Computed values

Formula & Symmetry & Case & Method & Remark & Result \\
\hline
C on the Si site at the Σ9 (221)[11̄0] symmetric tilt GB in CaF₂-type CoSi₂ & - & areal solute density 0.79 atoms/nm² & PBEsol + Landauer transport & the same calculation in r2SCAN missed its lab check on pure metals' clean boundaries; may not be converged & ΔγGB (specific resistance change from the clean GB) 0.34 fΩ m²; specific resistance (resistance × area) 2.23 fΩ m²; average reflection probability R 64.7 %; areal Landauer conductance 0.2897 ×10¹⁵ S/m² \\
first intermediate in the aqueous cleavage of the Si-O bond of Si(OH)3-OH by acid hydrolysis with H3O⁺ & - & 6 further explicit waters, etchant at 1 mol/L, associative path; at this point: adduct & B3LYP-D4/C-PCM & - & Si–O distance to the leaving group 1.850 Å \\
Co & P63/mmc & free-standing 1.19 nm thick (0001) film, 6 atomic layers, with 9.6 H atoms/nm² adsorbed in an ordered layer on the top face & RPBE on rescaled PBEsol geometries & - & maximum atomic magnetic moment 1.76 μ_B; lowest signed atom-resolved magnetic moment (positive along the largest moment) -0.02 μ_B; signed sum of atomic magnetic moments in the 13-atom cell 20.16 μ_B \\
cubic AlAs & F4̄3m & O substituting for As at the As core of a 90° Shockley partial, Burgers vector 1/6⟨112⟩, line along ⟨110⟩, glide plane (111), core structure: glide set, with the double-period reconstruction, one defect per 16.1 Å of line & HSE06 on r2SCAN geometries & the same calculation in r2SCAN missed its lab check in Si; includes the potential of a charged line, which depends on the cell & defect–dislocation binding energy at EF = EV + 0.77 eV, positive for attraction 1.88 eV; defect–dislocation binding energy at EF = EV + 1.45 eV, positive for attraction 3.48 eV \\
amorphous SrTiO3 & - & reaction Ti-O + NH3 → Ti-NH2 + H-O of one molecule with one Ti-O bond, at one 1.83 Å bond picked as typical, with the attacked Ti bonded to 5 O, and the leaving O to 2 Ti and 2 Sr at angles of 90°, 94° and 129° to the bond & transition-state theory on r2SCAN+rVV10 & not checked against measurements; a learned potential made the glass; other bonds change too; includes the molecule's move from another atom, where it may react more easily; the attacked bond doesn't fully break; no tunnelling or back reaction & log10 of the attempt frequency in s⁻¹ at 25 °C, including the zero-point energy factor 15.0; log10 of the attempt frequency in s⁻¹ at 400 °C, including the zero-point energy factor 13.8; log10 of the attempt frequency in s⁻¹ at 900 °C, including the zero-point energy factor 13.4 \\
3C-CSi & - & Ag_Si center, 3C polytype, charge 0, spin 3/2, about Td symmetry, nucleus: Ag with 4 C at 2.14 Å, part of the defect and with the most spin & DD-PBE0 on HSE06 geometries & - & net spin within the atom's Voronoi cell 0.456 electrons \\
amorphous InGaO_x (In/Ga = 2/1) & - & O atom (bonded to 1 In and 2 Ga; 3.27 Å from the defect) at interstitial H (charge -1; as a hydroxyl; nearest metals In at 2.5 Å, Ga at 2.7 Å, In at 2.8 Å, In at 2.8 Å and Ga at 2.9 Å) & r2SCAN meta-GGA & such values missed their lab check; a learned potential made the glass; it may ionize in a larger cell; metals trap two of the electrons, and in HSE06 such forms are almost never as stable as charge +1; includes a lasting rearrangement of the glass & ¹⁷O quadrupole coupling C_Q (eQV_zz/h) 5.44 MHz; quadrupole asymmetry parameter η 0.66 \\
reaction Ni(CH3CH(CH2)CH3)(tmeda)Cl* + H* → Ni(tmeda)Cl* + CH3CH(CH3)CH3* on Al-terminated NiAl(100) & - & tmeda: tetramethylethylenediamine & r2SCAN+rVV10//rev-vdW-DF2 & this method puts whole depositions too far uphill & ΔrE for separately adsorbed species -2.73 eV \\
[TeO(C₃H₂O₄)(OH)₄]2- (solvent: water) & - & octahedral, singlet, ligand bound by 1 carboxyl O; ligand, in any protonation state: malonate & B3LYP-D4/C-PCM with no outer waters & - & Te–O(carboxyl) distance 2.152 Å; Te–oxo bond length 1.846 Å; shortest Te–O(hydroxide) distance 1.969 Å; d_max(Te–OH) 2.006 Å \\
the gas-phase ligand exchange WH2(O)F2 + AlH3 → WH3(O)F + AlH2F & - & - & ωB97M-V//ωB97X-D3(BJ) & not checked against measurements & H(products) − H(reactants) at 298 K -97.4 kJ mol⁻¹; ΔGr at 1 bar and 100 °C -102.3 kJ mol⁻¹; ΔGr at 1 bar and 200 °C -103.5 kJ mol⁻¹; ΔGr at 1 bar and 300 °C -104.6 kJ mol⁻¹; ΔGr at 1 bar and 400 °C -105.7 kJ mol⁻¹ \\
gaseous SiMe2(NMe2) & - & name: (dimethylamido)dimethylsilicon & binary-encounter-Bethe (BEB) theory on G0W0 levels//ωB97X-D3(BJ) & not checked against measurements & total EI cross section (8 eV) 0.238 Å²; total EI cross section (10 eV) 0.738 Å²; total EI cross section (12 eV) 1.47 Å²; total EI cross section (15 eV) 3.27 Å²; total EI cross section (20 eV) 7.61 Å²; total EI cross section (30 eV) 13.7 Å² \\
gaseous SnHF & - & name: fluorohydridotin & binary-encounter-Bethe (BEB) theory on G0W0 levels//ωB97X-D3(BJ) & this method missed its lab check & peak total electron-impact ionisation cross-section 5.61 Å² \\
amorphous Ga₂O₃ & - & Ga atom (bonded to 4 O; to 5 O without the defect; 2.46 Å from the defect) at interstitial H (charge +1; as a hydroxyl; nearest metals Ga at 2.4 Å, Ga at 2.5 Å, Ga at 2.7 Å, Ga at 3.0 Å and Ga at 3.5 Å) & LAK on r2SCAN geometries & such values missed their lab check; a learned potential made the glass; includes a lasting rearrangement of the glass & ⁷¹Ga quadrupole coupling constant (C_Q) 23.9 MHz \\
a-In–Ga–Zn–O with cation ratio In:Ga:Zn = 10:1:1 & - & O atom (bonded to 2 In and 1 Zn; 3.81 Å from the defect) at an O vacancy with one H 2.5 Å away (charge -1; as H on metal; the missing O was bonded to 2 In and 1 Ga; the metals nearest to the vacant site are In at 1.4 Å, Ga at 1.6 Å, In at 2.2 Å, In at 3.2 Å and In at 3.5 Å) & r2SCAN meta-GGA & such values missed their lab check; a learned potential made the glass; metals trap two of the electrons, and in HSE06 such forms are almost never as stable as charge +1 & ¹⁷O quadrupole coupling C_Q (eQV_zz/h) 3.56 MHz; quadrupole asymmetry parameter η 0.10 \\
HfO₄Zr & Pc & V_O–Si_Hf pair, polar orthorhombic phase, Hf and Zr in alternate (001) planes, charge -1, spin 1/2, on the O site with 2 Hf and 1 Zr at a mean 2.11 Å, about C1 symmetry, nucleus: Si with 2 O at 1.72 to 1.73 Å, part of the defect and with the most spin & r2SCAN on HSE06 geometries & the isotropic part lacks core polarization & A_iso(²⁹Si) -640 MHz; axial spin-dipolar term b of the ²⁹Si A-tensor (A∥ = a_iso + 2b) -57.2 MHz \\
atomic H adsorbed on Co/Si-terminated CoSi(100) precovered with 1.3 iPr-amd per nm² & - & 1.56 nm² cell, iPr-amd: N,N'-diisopropylacetamidinate & optB88-vdW//rev-vdW-DF2 & the same calculation in rev-vdW-DF2 missed its lab check on clean surfaces; the clean surface's cell may differ in width & shift in adsorption energy vs. the clean surface (positive if weaker) -0.02 eV \\
polar o-phase of ZrO₂ (Pca2₁) & - & (011) film, +2% biaxial strain, lowest-barrier unconstrained switching path found, 32 f.u. & GGA-PBEsol & not checked against measurements & energy barrier for polarization reversal 21.9 meV per formula unit \\
Pd_Mo substitutional defect in amorphous Mo₂C & - & averaged over the different sites & RPBE on r2SCAN geometries & not checked against measurements; a learned potential made the glass & ΔE_sub, reference: bulk Pd, bulk Mo 0.59 eV \\
α-cristobalite SiO₂(101) surface with 4.9 single silanol groups per nm² & - & band of the Si-O stretch of OH bonded to Si (mixed with the motion of the slab's own bonds; the higher in wavenumber of 2 such; 2 modes per cell) at the reacting site after the step O-H* + SiMe3(NC4H8) → O-SiMe2(NC4H8)* + CH4, simulation cell of 1.6 nm² & r2SCAN+rVV10 & not checked against measurements; the product may have lower forms & infrared intensity per cell for polarization perpendicular to the surface 62 km/mol \\
breaking of the Si–O bond of Si(OH)₂–O by HF accompanied by HCl in aqueous solution, in the Si(OH)₂O(SiH₂O)₂ ring representing strained SiO₂ & - & 3 extra explicit H2O, [preassociated etchant] = 1 M, associative mechanism & LC-ωPBE-D3(BJ)/SMD//B3LYP-D4 & this method missed its lab check; in ωB97M-V/SMD it lies below a neighboring minimum, so is no barrier from that side & free energy of the third transition state (Si-O bond breaking with hydrogen transfer) with respect to the isolated reactants at 25 °C 39.8 kJ mol⁻¹ \\
aqueous equilibrium [Ce(C6H4O2)2(H2O)4]⁻ ⇌ [Ce(C6H4O2)2(OH)(H2O)]²⁻ + 2 H2O + H⁺ & - & ligand, in any protonation state: catecholate & ωB97M-V/SMD//B3LYP-D4 with 12 explicit outer waters & this method missed its lab check; the method's mean absolute error on like measurements is 1.6 log units & pK_a at 25 °C 14.6; standard reaction Gibbs energy at 25 °C 83.2 kJ mol⁻¹ \\
amorphous InGaO_x (In/Ga = 1/5) & - & O atom (bonded to 3 Ga at 1.86 to 2.18 Å), pristine, quenched model 3 & LAK on r2SCAN geometries & such values missed their lab check; a learned potential made the glass & ¹⁷O quadrupole coupling C_Q (eQV_zz/h) 5.44 MHz \\
Re on Zr's site in amorphous ZrB2 & - & mean over sites & PBEsol on r2SCAN geometries & not checked against measurements; a learned potential made the glass & ΔE_sub, reference: bulk Re, bulk Zr 1.67 eV \\
Si3Ge (P-4m2) with Be on 6.25% of the Ge sites (7.5×10²⁰ cm⁻³) & - & ordered alloy, periodic array of neutral dopants, at the undoped r2SCAN lattice, no spin-orbit coupling & TASK on r2SCAN geometries & not checked against measurements & rigid-band Fermi energy measured downward from the valence band edge of the dopant-free host at matched hole density 0.479 eV; Fermi-level DOS of the undoped crystal in the rigid-band approximation (RBA) at the same hole density p 5.3e+21 per eV per cm³ \\
wet-etch step in which aqueous HF₂⁻ breaks the Hf-O bond of the HfO₂ cluster model Hf(OH)₃-OHf(OH)₃ & - & plus 3 explicit H2O, etchant conc. 1 M, route beginning with attachment of the incoming group to the metal & r2SCAN-D4/SMD//B3LYP-D4 & this method missed its lab check; includes the metal's uptake of water; the metal may hold too few waters; forms with a further bridge, which can be much lower, were left out & G(reactant complex) − G(separated reactants) at 25 °C -86.2 kJ mol⁻¹; Gibbs free energy of the first transition state (Hf-F bond formation and H transfer) relative to the separated reactants at 25 °C -75.0 kJ mol⁻¹; relative Gibbs energy of intermediate 1 (bond intact, new group other than H2O on the metal center, 25 °C, separated reactants = 0) -136.9 kJ mol⁻¹; ΔG_TS2 relative to the free reactants (Hf-F bond forming, T = 25 °C) -106.1 kJ mol⁻¹; Gibbs free energy of the second intermediate (bond intact, new non-water ligand on the metal) relative to the separated reactants at 25 °C -175.9 kJ mol⁻¹; Gibbs free energy change from the isolated reactants to transition state 3 (hafnium–oxygen bond scission) at 25 °C -119.3 kJ mol⁻¹ \\
near-interface Zn_Hf in an a-HfO₂/a-InGa₃Zn₂O₈ stack & - & a-HfO₂ side of interface 2, 2.5 Å in, bonded to 6 O, EF = E_VBM of amorphous InGa₃Zn₂O₈, against elemental hcp Zn and hcp Hf & r2SCAN meta-GGA & one site in one model; not checked against measurements & formation energy (q = -2) 9.93 eV \\
amorphous InGaO_x (In/Ga = 3/1) & - & O atom (bonded to 1 In and 2 Ga at 1.82 to 2.14 Å), pristine, quenched model 7 & LAK on r2SCAN geometries & such values missed their lab check; a learned potential made the glass & ¹⁷O quadrupole coupling C_Q (eQV_zz/h) 4.47 MHz \\
O on C's site with added H near the interface of SiO2 on the polar faces of 4H-SiC & - & 4.2 Å into the 4H-SiC from interface 1, the Si face, (0001), of 4H-SiC against SiO2 & HSE06 hybrid DFT & one site in one model; one charge is only metastable; this method missed its lab check & +2/+1 trap level above the valence band edge of 4H-SiC -1.04 eV \\
gas-phase metathesis of SiH₃N(CH₃)₂ with Ga(CH₃)₃ yielding SiH₂(CH₃)(N(CH₃)₂) and GaH(CH₃)₂ & - & - & PW6B95-D3(BJ)//ωB97X-D3(BJ) & not checked against measurements & activation enthalpy at 298 K relative to the separated reactants on the singlet surface 68.5 kJ mol⁻¹ \\
polar o-phase of Hf₀.₅Zr₀.₅O₂ (Pca2₁) & - & Hf₁₆Zr₁₆O₆₄ SQS (one configuration), (011) film strained biaxially by +1%, collective polarization reversal, anions crossing the cation planes, Pbcm-mediated & GGA-PBEsol & the same calculation in r2SCAN+rVV10 missed its lab check; real films switch at far lower fields & intrinsic coercive field from the maximum slope of the switching path, forward 15.9 MV/cm; intrinsic coercive field from the maximum slope of the switching path, backward 16.0 MV/cm \\
GeTe & R3m & polar rhombohedral structure, in shear on (11-20) along [-1101], other stresses relaxed & r2SCAN meta-GGA & the structure may change to another form before the highest stress & shear-induced dilatation at 12.2% shear strain 5.3 %; shear-induced dilatation at 14% shear strain 6.9 % \\
aqueous Si–Si hydrolysis of the silicon model cluster SiH₂(SiH₃)–SiH₃ & - & pure water, 2 explicit water molecules added, direct reaction, no adduct formed & ωB97M-V/SMD//B3LYP-D4 & this method missed its lab check & electronic part (gas phase) of the Gibbs activation barrier at 25 °C 163.5 kJ mol⁻¹; ΔΔG‡_solv (continuum model, 25 °C) -60.6 kJ mol⁻¹; ΔZPVE term in ΔG‡ (25 °C) 4.0 kJ mol⁻¹; thermal enthalpy contribution to ΔG‡ at 25 °C -4.2 kJ mol⁻¹; -TΔS term in the Gibbs free energy barrier at 25 °C 48.7 kJ mol⁻¹ \\